an additional silver atom in the amorphous Si3N4 matrix (for q = +1, averaged over cells with only the lowest-energy site of each counted) was studied in r2SCAN (remark: this method missed its lab check; a learned potential made the glass; the guest binds to a flaw of the glass in some cells), where its minimum interatomic distance to Ag equals 2.24 angstrom.